Simulation summary

| Compound | Symmetry | System | Functional | Remark | Result |
|---|---|---|---|---|---|
| F atom loss from gaseous POF to form PO | - | - | CCSD(T)//ωB97X-D3(BJ) | not checked against measurements | BDE(0 K) 5.59 eV |
| Si-terminated IrSi(011) slab (axes b < a < c) carrying adsorbed SiH3SiH2 | - | - | RPBE//rev-vdW-DF2 | the same calculation in rev-vdW-DF2 missed its lab check; an adsorbate has partly split | ΔE_form (ref. SiH4(g) and H2(g)) -1.16 eV |
| trivalent silicon defect bonded to three Si atoms near the interface of HfO2/SiO2 on Si(001) | - | 0.4 Å into the Si from interface 1, the upper (001) face of Si against SiO2, total charge 0, reaction: Si-H → bare Si + H in a nearby bond | RPBE | one path at one site in one model; the same calculation in HSE06 missed its lab check | E_a (forward) 2.29 eV |
| the gas-phase dissociative ionization e⁻ + HfBr → Hf + Br⁺ + 2 e⁻ | - | - | CCSD(T)//ωB97X-D3(BJ) | not checked against measurements; includes a large, rough spin-orbit shift; an atom's spin-orbit lowering may be too small | thermochemical threshold E_th(0 K) 16.05 eV |
| single bromine solute atom on a substitutional site 5.2 Å below the (111) surface of molybdenum | - | - | RPBE on rescaled rev-vdW-DF2 geometries | the same calculation in rev-vdW-DF2 missed its lab check on pure metals | reaction energy for substituting Br for Mo, consuming HBr(g) and yielding ½ H2(g) and Mo(s) 4.50 eV |
| formation of a rearranged CF3CH2⁺ ion via e⁻ + OCH2CF3 → CF3CH2⁺ + O + 2e⁻ in the gas phase | - | parent molecule: 2,2,2-trifluoroethoxyl radical | ωB97M-V//ωB97X-D3(BJ) | not checked against measurements | thermochemical threshold E_th(0 K) 12.82 eV |
| gas-phase dissociative ionization e⁻ + Zr(OtBu)4 → Zr(OtBu)3 + OtBu⁺ (rearranged) + 2 e⁻ | - | - | r²SCAN-D4//ωB97X-D3(BJ) | not checked against measurements | thermochemical threshold E_th(0 K) 10.72 eV |
| β-PbF2(111) surface | - | reaction Pb* + F* + Al(CH3)3(g) → Pb(CH3)* + AlF(CH3)2(g) at a top Pb atom (originally bonded to 7 F), lateral cell area of 1.35 nm² | rev-vdW-DF2//r²SCAN+rVV10 | not checked against measurements | reaction energy ΔE for taking up the ligand 0.97 eV |
| aqueous cleavage of the Ge-H bond of GeH(GeH3)2-H (a cluster model of germanium) by water (helped by HF) | - | adduct-free direct pathway, 1 M etchant, 3 added explicit waters | ωB97M-V/C-PCM//B3LYP-D4 | this method missed its lab check | ΔG_RC relative to isolated reactants (T = 25 °C) 46.8 kJ/mol; Gibbs energy of the activated complex minus that of the isolated reactants at 25 °C (Ge–O formation and Ge–H rupture with transfer of hydrogen) 166.9 kJ/mol; relative Gibbs energy of the post-reaction complex (25 °C, separated reactants as zero) 37.9 kJ/mol |
| electron-induced dipolar dissociation of gaseous HfCl3(NC4H8) into Cl⁻ and HfCl2(NC4H8)⁺ | - | ligand: pyrrolidino | r²SCAN-D4//ωB97X-D3(BJ) | not checked against measurements | thermochemical threshold E_th(0 K) 8.44 eV |
| Li7Sn2 | Cmmm, No. 65 | at the r2SCAN equilibrium geometry, lattice constants ordered c < a < b | r²SCAN + spin-orbit coupling + Boltzmann transport with a constant mean free path | the same calculation in r2SCAN missed its lab check; a component's sign depends on the scattering that is assumed; so anisotropic that a polycrystal's value can lie far from the mean | ordinary R_H (B ∥ a, B → 0, 295 K) -5.78 ×10⁻¹⁰ m³/C; 295 K ordinary Hall coeff. (low field, B along b, − for electrons, + for holes) -6.83 ×10⁻¹⁰ m³/C; normal Hall coefficient at 295 K in a weak magnetic field parallel to c (negative for n-type conduction) -17.0 ×10⁻¹⁰ m³/C; ordinary ⟨R_H⟩ (295 K, B → 0, orientation average) -9.86 ×10⁻¹⁰ m³/C |
| gas-phase dissociation HfMe(NMe2)2 → HfMe(NMe2) + NMe2 | - | - | ωB97M-V//ωB97X-D3(BJ) | not checked against measurements; the spin-orbit correction may lower a closed shell slightly too much | BDE(0 K) 3.78 eV |
| hydrogenated amorphous silicon carbonitride (a-SiCN:H, 39 at.% H, Si36N22C28H54 cell) | - | reaction Si-H + HCl → Si-Cl + H2 of one molecule with one Si-H bond, lowest of all such bonds tested | r²SCAN+rVV10 | barely checked against measurements; the glass is a bond-switching model; probably about 0.2 eV too low, to judge by coupled cluster on molecules | ΔE‡ (relative to the separated gas molecule and glass) 0.56 eV |
| isolated neutral Tc–Ag atom pair | - | energies in the center-of-mass system, collision at zero impact parameter, lowest state found | scalar-relativistic r²SCAN | not checked against measurements | minimum interatomic separation R_min in a collision at 300 eV 0.922 Å; minimum interatomic separation R_min in a collision at 1000 eV 0.695 Å; minimum interatomic separation R_min in a collision at 3000 eV 0.4946 Å |
| Al2Pt3Sr | P6/mmm, No. 191 | - | HSE06 | not checked against measurements; the lattice has imaginary phonons at 295 K in one or more functionals | G/A (ballistic) across (0001) 0.737 ×10¹⁵ S/m²; G/A (ballistic) across (10-10) 0.247 ×10¹⁵ S/m²; G/A (ballistic) across (11-20) 0.260 ×10¹⁵ S/m²; G/A (ballistic) across (10-11) 0.622 ×10¹⁵ S/m²; ⟨G/A⟩ in the ballistic limit, averaged over all plane normals 0.466 ×10¹⁵ S/m² |
| BF3 adsorbed on α-cristobalite SiO2(101) with 4.9 Si-CH3 per nm² | - | coverage 0.61 per nm², intact | RPBE-D3//r²SCAN+rVV10 | not checked against measurements | adsorption energy (negative if bound) -0.12 eV |
| Ge | Fd-3m, No. 227 | Si_Ge at the (111) CTB, defect charge of 0 | r²SCAN (VASP) | not checked against measurements | segregation energy at the site closest to the fault plane (negative = bound) 0.010 eV; E_seg at the most stable site near the fault, negative for binding -0.006 eV |
| monoclinic (P21/c) HfO2 with In on 6.25% of the cation sites and compensating vacancies on 1.56% of the O sites | - | clamped to the polar phase's (111) plane at 0% biaxial strain, in its own lowest orientation, one quasi-random Hf30In2O63 cell | LDA | not checked against measurements | pseudocubic short-axis length 5.015 Å; intermediate edge length of the pseudocubic cell 5.124 Å; longest pseudocubic axis 5.334 Å |
| hydrogenated amorphous silicon nitride (a-SiN:H, 20 at.% H, Si44N62H26 supercell) | - | one NO molecule, saddle point at one simulation cell's bottleneck, Si9N9 ring, centered 1.69 Å from the closest atom of the pristine glass, closest contact O···H = 1.93 Å | r²SCAN+rVV10 | the glass is a bond-switching model; the search can miss sites where the gas takes an electron or reacts; for the intact gas, which may also react with the glass | net AIM charge on the molecule -0.20 e; integrated spin density on the molecule divided by the free-molecule value 0.96; bond distance within the molecule 1.183 Å; maximum atomic displacement of the glass 1.58 Å; strain energy stored in the glass 0.32 eV |
| the gas-phase oxidative addition CoCp(CO) + N2H4 → Co(NH2)2Cp(CO) | - | - | CCSD(T)//ωB97X-D3(BJ) | the same calculation in ωB97M-V missed its lab check on transition metals' reaction enthalpies; a large T1 diagnostic | H(products) − H(reactants) at 298 K -99.8 kJ/mol |
| NO on the Sc/Si-terminated ScSi(010) surface (c < a < b setting) | - | - | detailed balance with unit sticking on optB88-vdW//rev-vdW-DF2 | the same calculation in rev-vdW-DF2 missed its lab check on binding energies | log10 of the desorption rate constant in s⁻¹ at 200 °C -21.4; log10 of the desorption rate constant in s⁻¹ at 300 °C -14.8; log10 of the desorption rate constant in s⁻¹ at 400 °C -10.2 |
| decomposition of adsorbed CHCHC to adsorbed CHC and CH over Co/Si-terminated CoSi(100) with 16.2 preadsorbed silicon atoms per square nanometer | - | simulation cell of 1.17 nm² in the surface plane | harmonic transition-state theory on RPBE//rev-vdW-DF2 | the surface itself rearranges; the layer rearranges into a lower form than its reference; the layer is metastable; only an estimate, as no saddle converged | log₁₀ of the forward rate constant k_f (s⁻¹) at 200 °C -3.3; log₁₀ of the forward rate constant k_f (s⁻¹) at 300 °C -0.4; log₁₀ of the forward rate constant k_f (s⁻¹) at 400 °C 1.6; log10 of the reverse rate coefficient in s⁻¹ per surface site at 300 °C, for unit coverages of the reacting species -5.7 |
| SiF2I adsorbed on Ni-terminated δ-Ni2Si(100) (axes b < a < c) | - | - | RPBE//rev-vdW-DF2 | the same calculation in rev-vdW-DF2 missed its lab check; a bond is so stretched that an adsorbate may be little more than its pieces | energy of formation from HF(g), SiH4(g), HI(g) and H2(g) -4.00 eV |
| amorphous oxide with a metal composition of In:Ga:Zn = 5:1:3 | - | O atom (bonded to 3 In and 1 Zn at 2.02 to 2.31 Å), defect-free, melt-quenched sample 3 | r²SCAN with semicore states | such values missed their lab check; a learned potential made the glass | C_Q(¹⁷O) 3.21 MHz |